Within PBEsol ΔSCF on r2SCAN+rVV10 geometries, a surface Cu atom (bonded to 9 Cu, and to N of the adsorbate; 0.3 Å above the adsorbate-free surface's top heavy atom; one of 2 alike) beside intact adsorbed Hf(NEtMe)4 on pristine copper (111) substrate (coverage 0.67 per nm²) (remark: its lab check passed, but had no case like this) is found to have an EB(Cu 2p3/2) (EF = 0, calibrated to one experimental line) of 932.56 eV and a ΔEB(Cu 2p3/2) relative to the substrate line of -0.25 eV.